Calculations on TaW2B6 [R-3m] (-1% uniaxial strain along [11-20]) with r2SCAN meta-GGA yield a min. optical phonon freq. at Γ (imag. as negative) of 96.49 cm⁻¹.
With WC, we obtain for Er₂O₂S [P3̄m1] a maximum local spin moment of 2.794 μ_B.
Calculations on the Hf-Au-Al compound HfAu₅Al₄ [P4/mmm] with vdW-DF2 yield a calculated energy gap of 0.00 eV.
Calculations on CsRbTe (cesium rubidium telluride) [P4/nmm] with r2SCAN meta-GGA yield an average volume per atom of 55.9 Å³/atom.
With HSE06 hybrid DFT, we obtain for SrZrAs₂O₈ [C2/m] (at 12 GPa) a calculated minimum vertical band gap of 5.662 eV.
With HSE06+D3, we obtain for BFCl2 [Cmcm] (at 6 GPa) a calculated energy gap of 6.25 eV.
Calculations on the Ba-La-Zn compound BaLa₂Zn₃ [P4/mmm] with DFT (PBEsol) yield a formation enthalpy of -0.22 eV/atom.
With DFT-LDA, we obtain for CsRbIn₂O₂ (cesium rubidium indium oxide) [Cm] a m_h* (harmonic average over directions) of 0.958 m_e, an isotropic shear modulus μ (Hill approximation) of 15.49 GPa, a polycrystalline Young's modulus (Hill) of 39.36 GPa, a Poisson's ratio (Hill) of 0.270 and a v_L (polycrystal) of 3.026 km/s.
Calculations on In₄AlN₅ (indium aluminum nitride) [R3m] (-3% uniaxial strain along [1-100]) with r2SCAN meta-GGA yield a min. optical phonon freq. at Γ (imag. as negative) of 51.99 cm⁻¹.
Calculations on the Cr-Ni-Pt compound Cr₂NiPt₅ [I4/mmm] with rev-vdW-DF2 yield a density of states within about 0.4 eV of the Fermi energy of 1.190 states/eV per atom, a spin polarization near E_F of 59.26 % and a maximum local spin moment of 2.691 μ_B.
With r2SCAN meta-GGA, we obtain for Hf2Zr2C [P-3m1] a min. optical phonon freq. at Γ (imag. as negative) of 56.88 cm⁻¹.
With DFT-LDA, we obtain for perovskite KTaO₃ (+1.5% uniaxial strain along [110], other dimensions held) a strain energy E_s of 3.481 meV atom⁻¹ and a uniaxial stress (+ tensile, − compressive) of 5.932 GPa.